DFT results

We ran r2SCAN meta-GGA on Sn2Zn4Ba3 in No. 12 and found that its density of states at the Fermi level is 0.43 per eV per atom.